First-principles data

* CoO₂Rb in I-42d: r²SCAN+U largest spin moment within a sphere 2.73 μB, mean spin splitting in the top 1 eV of filled states 0.013 eV, mean spin splitting in the bottom 1 eV of empty states 0.003 eV, best other order less best altermagnet 55 meV per magnetic atom
* CrO₃V in R-3: r²SCAN+U mean Bader basin volume (Cr) 7.7 Å³, mean Bader basin volume (V) 7.8 Å³, mean Bader basin volume (O) 11.4 Å³
* Fe₁₀W₂Y in Immm: r2SCAN volume 13.7 Å³/atom
* Cr₃V₂W in Cmmm: r2SCAN sizes of spin moments (with spin-orbit coupling, V) 0.98 μB, sizes of spin moments (with spin-orbit coupling, W) 0.42 μB, net spin moment (with spin-orbit coupling) 1.29 μB per formula unit
* FeNb₂NiSn₂ in I-42d: r2SCAN volume 17.6 Å³/atom
* CaIrAsO6 in P-31c: r2SCAN distance to the next valence band of its spin 0.49 eV
* RhTe₄Zr₂ in C2/m: r²SCAN+rVV10 reflectance (450 nm) 37 %, reflectance (550 nm) 40 %, reflectance (633 nm) 47 %, reflectance (650 nm) 48 %
* CoFeV₆ in Pm-3: r2SCAN states at the Fermi level 0.66 per eV per atom
* BaO₁₆Ti₈ in I-4: HSE06 computed band gap 1.23 eV
* CeKO₅V in C2/c: r²SCAN shifted to the HSE06 gap refractive index at long wavelengths 1.94, electronic permittivity 3.75, refractive index at 589 nm 1.99, birefringence at long wavelengths 0.158, birefringence at 589 nm 0.174, Abbe number 23
* Al₂Au₄InLa in R-3m: r2SCAN absorption of a small sphere in water (400 to 700 nm) 13 μm²/μm³, absorption of a small sphere in water (700 to 1350 nm) 4.3 μm²/μm³
* Ge₇La₃Pd₂ in P2/m: r2SCAN mean Bader basin volume (La) 21.9 Å³, mean Bader basin volume (Pd) 20.3 Å³, mean Bader basin volume (Ge) 21.5 Å³
* Ni₃Pt₄Ti₂ in C2/m: r2SCAN elastic constant (C46) 10.8 GPa
* Ga₂OTi₆ in Fm-3m: r2SCAN shear modulus 60.4 GPa, Young's modulus 159 GPa, Poisson ratio 0.32, density 5.55 g/cm³, hydrostatic bulk modulus 146 GPa, universal anisotropy index 2.2
* Co₃Ga in Immm: r2SCAN nearest neighbours (Co–Co) 2.44 Å, nearest neighbours (Co–Ga) 2.46 Å
* Ge₃LiSbTe₅ in R3m: r²SCAN + spin-orbit coupling valence spin splitting 140 meV, conduction spin splitting 5 meV, conduction spin splitting coefficient α 0.32 eV Å
* C₁₀H₁₃CuN₃O₆ in P-1: r²SCAN+rVV10 net magnetic moment 0.00 μB/atom
* InRh₄Y₃ in P4/mmm: r2SCAN interband ε2 (3 eV) 10, interband ε2 (5 eV) 9.5
* Co₄Mn₃Ti in Im-3m: r2SCAN log moment slope with log volume 0.54, hydrostatic bulk modulus 186 GPa
* Br₆Cs₂Cu₂Ge in C2/m: r²SCAN+rVV10 shifted to the HSE06 gap computed onset above band gap 0.28 eV, onset of direct absorption at 10 per μm 2.74 eV, direct absorption at 589 nm 0.00 per μm, efficiency of an ideal solar cell 0.5 μm thick by direct absorption 13.6 %
* BaBr₆K₂Sr in P2₁/c: r²SCAN+rVV10 electrons per atom (filled shells, K 3p) 6.0, band centre from the valence band top (filled shells, K 3p) -11.68 eV, electrons per atom (filled shells, Ba 5p) 6.0, band centre from the valence band top (filled shells, Ba 5p) -10.80 eV, electrons per atom (filled shells, Br 4p) 5.8, band centre from the valence band top (filled shells, Br 4p) -0.76 eV
* Na3V(SO4)3 in P-1: r²SCAN+U formation energy -1.98 eV/atom
* Fr₂I₆KSc in Fm-3m: r²SCAN+rVV10 shifted to the HSE06 gap onset of direct absorption at 10 per μm 3.92 eV, direct absorption at 589 nm 0.00 per μm, efficiency of an ideal solar cell 0.5 μm thick by direct absorption 0.6 %
* YCu3O4 in Pm-3n: r²SCAN+U interband ε2 (3 eV) 3.0, interband ε2 (5 eV) 4.6
* Na2PtIr2S6 in C2/m: r2SCAN electron mass (at 13° from [101]) 0.75 m_e, electron mass (along b) 0.82 m_e, electron mass (at 8° from [10−1]) 1.1 m_e
* Ba2Ni3Ge2 in Pmma: r2SCAN permittivity at 633 nm (ε1) -1.7, permittivity at 633 nm (ε2) 14
* SrFe2OS2 in Pmmn: r2SCAN bulk modulus 60 GPa
* Pd₈SiV₂ in Immm: r2SCAN mean Bader charge (V) 1.27 e, mean Bader charge (Pd) -0.47 e, mean Bader charge (Si) 1.21 e
* Ba3ZnIn2 in Cmmm: r2SCAN interband ε2 (3 eV) 4.2, interband ε2 (5 eV) 3.3
* CaGa2Cl8 in C2/c: r²SCAN+rVV10 field gradient Vzz (Ca) -0.86 ×10²¹ V/m², field gradient's asymmetry (Ca) 0.74, quadrupole coupling size (Ca) 0.851 MHz, highest NQR line (Ca) 0.172 MHz, field gradient Vzz (Ga) -1.38 ×10²¹ V/m², field gradient's asymmetry (Ga) 0.71
* K₂Se₃Zr in Cmcm: r²SCAN+rVV10 nearest neighbours (Zr–Se) 2.46 Å, nearest neighbours (K–Se) 3.28 Å
* YRu4Sn6 in I-42m: r2SCAN reflectance (450 nm) 49 %, reflectance (550 nm) 46 %, reflectance (633 nm) 44 %, reflectance (650 nm) 45 %